Computed values

Calculations on the SiF3-OSi(NH2)3 + OH⁻ reaction in water (Si–O cleavage, silicon oxynitride cluster model) (3 additional explicit water molecules, 1 M etchant, associative mechanism) with ωB97M-V/C-PCM//B3LYP-D4 (remark: this method missed its lab check) yield a Gibbs energy of the reactant complex relative to the separated reactants (25 °C) of 39.9 kJ/mol, a Gibbs energy of the first intermediate relative to the separated reactants (adduct, 25 °C) of 13.7 kJ/mol, a Gibbs energy of the second intermediate relative to the separated reactants (adduct, 25 °C) of -69.8 kJ/mol, a Gibbs energy of the third intermediate relative to the separated reactants (adduct, 25 °C) of -33.6 kJ/mol, a Gibbs energy of the fourth intermediate relative to the separated reactants (adduct, 25 °C) of -45.7 kJ/mol and a Gibbs energy of the fifth transition state relative to the separated reactants (Si-O breaks, 25 °C) of -8.2 kJ/mol.
With HSE06 (partly with r2SCAN force constants) + T-matrix and Boltzmann transport, we obtain for Cu_Ga in GaN (q = -1, S = 1/2, no electron-phonon scattering, defect density 1e20 cm⁻³, orientational average) (remark: the same calculation in r2SCAN missed its lab check on dopants that give free carriers; the defect's scattering is probably a little low; leaves out scattering by the defect's spin or reorientation) a reduction of the lattice thermal conductivity at 300 K of 67 % and an added thermal resistivity at 300 K of 8.7 m K/kW.
With ωB97X-D3(BJ), we obtain for gaseous Sc(NH2)3⁺ (doublet, cation of: triamidoscandium) a shortest Sc-N distance (center to ligand) of 1.923 Å, a longest Sc-N distance (center to ligand) of 2.042 Å, a smallest N-Sc-N angle of 78 degrees and a largest N-Sc-N angle of 113 degrees.
With r2SCAN+rVV10, we obtain for a top Ga atom (originally bonded to 5 F) carrying 3 hfac (the surface has 3 F fewer) on amorphous GaF3 (1.39 nm² cell) (remark: a state may be metastable; crowded by its periodic images; one site of one small amorphous model) a Bader charge of the Ga atom of 2.12 e, a total Bader charge of the ligands of -2.03 e, an outward displacement of the Ga atom of 0.58 Å, a length of the Ga atom's shortest bond to the surface of 1.87 Å and a number of the Ga atom's remaining bonds to the surface of 1.
Calculations on the reaction MoCl4* → MoCl3* + Cl* (further dissociation; following MoCl5 → MoCl4* + Cl*; the grafted Mo is bonded to four Al of the surface) on Al(111) surface, no adsorbates or surface termination groups (A = 1.10 nm² per surface cell) with r2SCAN+rVV10 (remark: other bonds change too; the saddle covers only part of the step; the saddle may be that of another motion) yield a zero-point correction to the activation barrier of -0.01 eV.
Calculations on the gas-phase reaction [La(OMe)3]2 → 2 La(OMe)3 with PBE0-D3(BJ) (remark: not checked against measurements) yield a dissociation enthalpy at 298 K of 196.6 kJ/mol and a reaction entropy at 298 K and 1 bar of 184 J/(mol K).
With rev-vdW-DF2//r2SCAN+rVV10, we obtain for the reaction SiHCl3(g) → SiCl3* + H* (dissociative adsorption) at two bonded surface atoms (bare Si and bare Si) on otherwise H-covered Si(110) (1.25 nm² cell) (remark: r2SCAN+rVV10 missed its lab check on barriers) an activation barrier (from the adsorbed state) of 0.59 eV, a transition-state energy (relative to the separated reactants) of 0.21 eV, a reverse barrier of 2.31 eV and an overall barrier (largest rise from any state to a later one) of 0.59 eV.
With r2SCAN ΔSCF on r2SCAN+rVV10 geometries, we obtain for an O atom (bonded to C; O-C 1.15 Å) of intact adsorbed tricarbonyl(1,3-cyclohexadiene)ruthenium on adsorbate-free Cu (111) facet (coverage = 1.14/nm2) (remark: not checked against measurements; at best metastable, as a reacted form is lower) a core-level O 1s binding-energy shift (relative to O bonded to C in gaseous Ru(chd)(CO)3, after adding the adsorbate-free surface's work function) of -1.24 eV, an initial-state part of the O 1s shift (relative to O bonded to C in gaseous Ru(chd)(CO)3, after adding the adsorbate-free surface's work function) of 0.89 eV and a final-state (screening) part of the O 1s shift (relative to O bonded to C in gaseous Ru(chd)(CO)3, after adding the adsorbate-free surface's work function) of -2.13 eV.
Calculations on the etch step (*O)3Si(CF3) + H2O(g) → (*O)2Si(CF3)(OH) + *OH (H2O breaking the Si-O back bond) on single-silanol-terminated (101) surface of α-cristobalite SiO2 with a hydroxyl density of 4.9 nm⁻² (simulation cell of 1.63 nm²) with HSE06-D3(BJ)//r2SCAN+rVV10 with a ωB97M-V cluster correction (remark: r2SCAN+rVV10 missed its lab check on barriers; a higher saddle may lie on the way) yield an activation barrier (from the adsorbed state) of 1.55 eV, a transition-state energy (relative to the separated reactants) of 1.02 eV and a reverse barrier of 0.99 eV.
With PBEsol ΔSCF on HSE06 geometries, we obtain for a Si atom (bonded to 4 O at 1.57 to 1.74 Å; 2.2 Å from the defect's centre; 1.6 Å into the amorphous SiO2 from the interface) at an O vacancy (charge +2; 3.1 Å into the amorphous SiO2 from the interface) in a stack of amorphous HfO2 on an amorphous SiO2 substrate (remark: atoms' shifts narrowly missed their lab check; one small model of the interface; includes a wider rearrangement of the stack; the frozen core made Si's shifts 12% too large in test molecules) a final-state (screening) part of the Si 2p shift (relative to the mean line inside the amorphous SiO2 without the defect) of -0.22 eV.
With ωB97M-V/C-PCM//B3LYP-D4, we obtain for the aqueous cleavage of the Si-N bond of Si(NH2)3-NHSiF3 (a cluster model of silicon nitride) by HF (3 further explicit waters, etchant at 1 mol/L, associative path) (remark: this method missed its lab check; in ωB97M-V/SMD it lies below a neighboring minimum, so is no barrier from that side) a Gibbs energy of the second transition state relative to the separated reactants (2 H transfers, 25 °C) of -7.3 kJ/mol.
Calculations on L12 Al3Li(111) roughened by 0.5 monolayer of its own atoms on random lattice sites (averaged over 2 independent structures, in-plane cell area 111 Å²) with PBEsol + Boltzmann transport (remark: the same calculation in r2SCAN missed its lab check on pure metals) yield a diffuseness 1 - p of electron scattering (share of drift momentum lost, 0 if specular) of 0.911 and an added resistivity times thickness per surface of a thick film of 12.88 μΩ cm nm.
With PBEsol + Boltzmann transport, we obtain for cubic LiPtGa2 [Fm-3m, no. 225] (remark: the same calculation in r2SCAN missed its lab check) a phonon-limited resistivity at 295 K of 9.69 μΩ cm, a phonon-limited resistivity at 373 K of 12.4 μΩ cm and a phonon-limited resistivity at 673 K of 22.9 μΩ cm.
With RPBE, we obtain for the V_Rh-Ti_Rh associate in Rh (ground-state configuration along the migration path) (remark: a rival form or path lies close; the same calculation in PBEsol missed its lab check) a lowest principal value of the elastic dipole (positive if it expands the crystal) of -6.3 eV, a middle principal value of the elastic dipole (positive if it expands the crystal) of -5.1 eV and a highest principal value of the elastic dipole (positive if it expands the crystal) of -5.0 eV.
With DFT-r2SCAN, we obtain for O-site vacancy in a low-density amorphous InGaZnO4 model (5.24 g/cm³) (sample #7 (168 atoms), Fermi level at the CBM, relative to ½O2) (remark: a learned potential made the glass; not checked against measurements) a formation energy at the most stable site (charge +2) of 2.20 eV and a formation energy at the most stable site (charge 0) of 2.40 eV.
Calculations on polar orthorhombic (Pca21) ZrO2 with Y on 12.5% of the cation sites and Nb on 12.5% of the cation sites (zero pressure, single Zr24Y4Nb4O64 SQS realization, uniform (no nucleation or domain walls) switching via Pbcm with through-plane O displacement past the cations) with HSE06 on r2SCAN+rVV10 geometries (remark: not checked against measurements) yield a switching barrier of 146.2 meV per formula unit.